Simulation summary

Cu2CdGeTeS3 (C2) | HSE06 | enthalpy of formation -0.45 eV/atom
YScO2(O2) (Cm) | HSE06 | enthalpy of formation -3.01 eV/atom
double perovskite Sr2ZnMoO6 (I4/m) | r²SCAN+rVV10 | enthalpy of formation -2.65 eV/atom
hexagonal LaPd2Ga3 (P6/mmm) | PBEsol | enthalpy of formation -0.79 eV/atom